{"formula": "GaN (gallium mononitride)", "case": "(0001) plane strained biaxially by -1.5%", "xc": "GGA-PBE", "calculated E_gap [eV]": 1.8, "lab value": "unstrained GaN (hexagonal, P63mc): band gap = 3.4 eV"}